Computed values

H2ILiS [Pmma, No. 51] by r2SCAN+rVV10 -> mh* (DOS) 4.0 mₑ, effective valence band density of states (300 K) 2e+20 cm⁻³, splitting of the top two valence bands 0.00 eV
AsLaZr [P4/nmm, No. 129] by r2SCAN+rVV10 (remark: metallic, and in good metals electrons carry most of the heat) -> κe at 300 K (Wiedemann–Franz, r2SCAN) 14 W/(m K), bulk/shear modulus ratio 1.78, longitudinal sound velocity 4.53 km s⁻¹, transverse elastic wave velocity vt 2.56 km s⁻¹, average elastic wave velocity vm 2.85 km s⁻¹, Debye temperature (ΘD) 291 K, κL,min 0.63 W/(m K)
NaPbGaF6 [P312] by r2SCAN -> hole effective mass in the ab plane 1.4 mₑ, hole effective mass along the c axis 1.1 mₑ
C4H10I3NZr [P-1, No. 2] by r2SCAN+rVV10 -> calculated VBM–CBM gap 2.2 eV
In2Pt9Ta [P4/mmm, No. 123] by r2SCAN -> ħω_p 2.78 eV, rms electron group velocity at EF 3.53 ×10⁵ m/s, ρ·λ 24.8 ×10⁻¹⁶ Ω m², minimum plasma frequency 2.74 eV, largest intraband plasma frequency 2.81 eV, ρλ product along the best axis 24.2 ×10⁻¹⁶ Ω m²
Ti2CBi [Pmmn] by r2SCAN+rVV10 -> mean interband ε″ (800–2500 nm) 27
IrNi2Sb6 [P-31m, No. 162], 193Ir Mössbauer effect by r2SCAN -> chemical isomer shift of Ir relative to iridium metal -0.59 mm/s
Ag2CaF8Ti [P2/m, No. 10] by HSE06 -> calculated minimum vertical gap between the valence and conduction bands 3.48 eV, calculated E_gap with SO coupling 3.38 eV